Simulation summary

Si-terminated IrSi(011) with one Si atom in the surface plane replaced by Nb, cell edges b₀ < a₀ < c₀ by BEEF-vdW on rescaled rev-vdW-DF2 geometries (remark: the same calculation in rev-vdW-DF2 missed its lab check on pure metals; reference state: a whole plane shifted sideways, so it may depend on the slab's size) -> segregation energy (from the like site 4.5 Å deep, negative if this site is favored) 0.05 eV
amorphous In-Ga-O with In:Ga = 2:1, O atom (bonded to 3 In and 1 Ga; 3.48 Å from the defect) at interstitial H (charge -1; as a hydroxyl; nearest metals Ga at 2.3 Å, Ga at 2.4 Å, In at 2.6 Å, In at 2.8 Å and Ga at 3.0 Å) by HSE06 on r²SCAN geometries (remark: such values missed their lab check; a learned potential made the glass; it may ionize in a larger cell; metals trap two of the electrons, and in HSE06 such forms are almost never as stable as charge +1; includes a lasting rearrangement of the glass) -> quadrupole coupling C_Q of ¹⁷O -3.23 MHz